DFT results

Within r²SCAN, a (001)-oriented surface of Li2Ag6Al (space group No. 136) is found to have a surface energy of 0.97 J/m2.
Ru5Rh3 (space group No. 25) was studied in r²SCAN, where its volume equals 13.6 Å³/atom.
Within r2SCAN+rVV10, Cs2K2OBr2 (space group I4/mmm) is found to have a volume of 34.5 Å³/atom.
A (100)-oriented surface of Al5Se8 (space group No. 216) was studied in r²SCAN, where its work function equals 5.86 eV.
A (011)-oriented surface of Hf7SnO16 (space group No. 1) was studied in r²SCAN, where its surface energy equals 1.27 J/m2.
Within r2SCAN+U, Sr2VO4 (space group P-1) is found to have a largest atomic moment of 0.76 μB, a magnetisation of 0.00 T and a lead of parallel spins over the best other order of -11.3 meV per magnetic atom.
Within DD-r2SCANH with spin-orbit coupling, MgZnS2 (space group P-4m2) is found to have a theoretical band gap of 4.62 eV.
Within r2SCAN+rVV10, a neutral S vacancy in Li2Pb2S3 (space group No. 166) (at the S-rich extreme) is found to have a formation energy of 2.51 eV.
AsS2 (space group No. 5) was studied in r2SCAN+rVV10, where its bulk modulus equals 21 GPa.
Sr3Ga2N4 (space group C2/c) (start: r²SCAN) was studied in GW (G₀W₀@r2SCAN), where its theoretical band gap equals 2.99 eV.
Sc5N4 (space group No. 166) was studied in r²SCAN, where its shear modulus equals 89 GPa and its Young's modulus equals 223 GPa.
Within r2SCAN0, Sr24Hf5TiO36 (space group No. 147) is found to have a formation energy of -3.21 eV/atom.
A neutral O vacancy in GaCrTeO6 (space group P42nm) (O-rich) was studied in r²SCAN, where its formation energy equals 3.22 eV.
Mg2InSbN4 (space group Pmn21) was studied in a calculation of effective masses (r2SCAN on HSE06's structure, without spin-orbit coupling), where its distance from the electrons' edge to the other spin's equals 0.00 eV, its electrons' distance to the next band at their edge equals 2.31 eV, its holes' least distance to the next band, among the states near their edge equals 0.00 eV, its hole mass in the lightest direction equals 0.77 mₑ, its hole mass in the heaviest direction equals 3.04 mₑ and its distance from the holes' edge to the other spin's equals 0.00 eV.
Within r²SCAN, a (11-21)-oriented surface of TmRuP (space group No. 189) is found to have an adsorption energy of whole N2 in r2SCAN of -1.03 eV.
Within r²SCAN, the (010) surface of ZrNi2Rh (space group Cmcm) is found to have a work function of 4.89 eV.
Within r²SCAN, Ba2Pd3 (space group No. 63) is found to have a volume of 27.8 Å³/atom.
MgFe47Ge16 (space group No. 139) was studied in r²SCAN, where its volume equals 12.4 Å³/atom.
A dilute Ca impurity in Hf2NbC2 (space group No. 15) was studied in r²SCAN, where its heat of solution of Ca equals 2.01 eV, its heat of solution of Ca at saturation equals 2.01 eV and its change of volume by one atom of Ca equals 5.1 Å³.
Within a learned potential, on slabs that it relaxed and DFT didn't, V4Zn5 (space group No. 139) (face: (0 0 1)) is found to have a mean surface energy of the equilibrium shape, from slabs that a learned potential relaxed and DFT didn't of 2.02 J/m², a share of the equilibrium shape on its main form of face, from slabs that a learned potential relaxed and DFT didn't of 30 %, a flatness of the equilibrium shape, from slabs that a learned potential relaxed and DFT didn't of 1, an elongation of the equilibrium shape, from slabs that a learned potential relaxed and DFT didn't of 1.14, a sphericity of the equilibrium shape, from slabs that a learned potential relaxed and DFT didn't of 0.95 and a share of the equilibrium shape on {001}, from slabs that a learned potential relaxed and DFT didn't of 5.2 %.
Within r²SCAN, VCoGe (space group No. 62) is found to have a formation energy of -0.28 eV/atom.
A (0001)-oriented surface of BaMg2 (space group No. 194) was studied in r2SCAN+rVV10, where its surface energy equals 0.66 J/m2.
monoclinic lithium zirconate (space group No. 15) was studied in an optimally tuned hybrid (PBE-based, with a spin-orbit correction), where its theoretical excess of the least direct gap over the band gap, by the optimally tuned hybrid equals 0.02 eV.
Within r2SCAN+rVV10, CsAsTe2 (space group No. 14) is found to have a volume of 38.4 Å³/atom.